- Si(100)-(2×1) with Cl-Si-Si-Cl surface dimers (one Cl per dimer atom), GeCl4 adsorbed, surface cell area 1.18 nm², p = 10 Pa: transition-state theory on rev-vdW-DF2//r2SCAN+rVV10 (remark: not checked against measurements) log10(equilibrium coverage) of the molecularly adsorbed species at 250 °C, as a fraction of sites and with reactions neglected -10.1